{"formula": "HgZn3S2Se2", "sg": "Amm2", "case": "+2% biaxial strain in the (010) plane", "xc": "PBEsol", "effective mass of electrons [m0]": 0.07}
{"formula": "CaBe2Ge2-type Pt2SrAs2", "case": "-0.8% biaxial strain in the (100) plane", "xc": "PET-OMat-S (machine-learned potential)", "E_strain [meV per atom]": 1.241, "direction-averaged in-plane stress σ_ip (positive for tension) [GPa]": -1.225}
{"formula": "Ga3InTe4", "sg": "P3m1", "case": "+0.75% uniaxial strain along [1-100]", "xc": "rVV10", "average volume per atom [Å3/atom]": 33.0}
{"formula": "RuTiW2O8", "sg": "Pm", "case": "+1.5% biaxial strain in the (001) plane, other dimensions held", "xc": "PBE", "mean density of states in a window of roughly ±0.4 eV centred on E_F [states/eV per atom]": 0.441, "E_strain [meV per atom]": 7.154, "direction-averaged in-plane stress σ_ip (positive for tension) [GPa]": 6.516}
{"formula": "WO3", "sg": "Pm-3m", "case": "-0.8% biaxial strain in the (111) plane", "experiment": "unstrained WO3 (P21/c): smallest direct gap = 3.5 eV (direct optical gap, photoelectrochemical)", "xc": "HSE06@PBE", "computed smallest direct gap [eV]": 3.185}
{"formula": "Ti2Ni", "sg": "Fm-3m", "xc": "WC", "mean density of states in a window of roughly ±0.2 eV centred on E_F [states/eV per atom]": 1.761}
{"formula": "YCN", "sg": "C2/m", "xc": "r2SCAN+SOC", "remark": "doubtful: it includes the strain energy of another functional's geometry", "formation energy [eV per atom]": -0.76}
{"formula": "A-lanthanum sesquioxide", "case": "-3% biaxial strain in the (0001) plane", "xc": "PET-OMat-S+D3(BJ) (machine-learned potential)", "E_strain [meV per atom]": 21.49, "direction-averaged in-plane stress σ_ip (positive for tension) [GPa]": -7.351}
{"formula": "AlB2 (aluminium diboride)", "sg": "P6/mmm", "xc": "rSCAN", "average volume per atom [Å3/atom]": 8.4}
{"formula": "AuCuO2", "sg": "R-3m", "case": "at 6 GPa", "xc": "MS2", "average volume per atom [Å3/atom]": 11.2}
{"formula": "Na2K2OI2", "sg": "I4/mmm", "xc": "r2SCAN+rVV10", "effective mass of electrons [m0]": 0.33}
{"formula": "1T-titanium disulphide", "xc": "LDA", "mean density of states in a window of roughly ±0.2 eV centred on E_F [states/eV per atom]": 0.225, "average v_F [10⁵ m/s]": 3.831}
{"formula": "Mo2WZrS8", "sg": "Pmm2", "case": "+1% uniaxial strain along [100]", "xc": "GFN1-xTB (tight binding)", "remark": "doubtful: it relaxed to a cell whose proportions differ from the given one's by over 8%", "mean density of states in a window of roughly ±0.4 eV centred on E_F [states/eV per atom]": 0.335, "E_strain [meV per atom]": 0.754, "σ (uniaxial, tension positive) [GPa]": 1.196}
{"formula": "Ni3PdSi4", "sg": "Pm", "case": "+3.6% uniaxial strain along [001], other dimensions held", "xc": "GFN1-xTB (tight binding)", "remark": "doubtful: it relaxed to a cell whose proportions differ from the given one's by over 8%", "E_strain [meV per atom]": 7.173, "σ (uniaxial, tension positive) [GPa]": 4.076}
{"formula": "Mg2KRbF6", "sg": "Fm-3m", "xc": "SevenNet-l3i5 (machine-learned potential)", "average volume per atom [Å3/atom]": 13.7}
{"formula": "Al8Cu4Y", "sg": "I4/mmm", "case": "-1.5% uniaxial strain along [110]", "experiment": "unstrained Al8Cu4Y (CeMn4Al8 type, I4/mmm): a = 8.72, c = 5.16 Å", "xc": "PBE", "cell parameter a [Å]": 8.779, "lattice constant c [Å]": 5.171, "volumetric mass density [g/cm3]": 4.658, "nearest-neighbor distance averaged over all atoms [Å]": 2.631, "shortest center-to-vertex distance in the Al coordination polyhedron [Å]": 2.555, "maximum distance from Al to its first-shell neighbors [Å]": 3.207}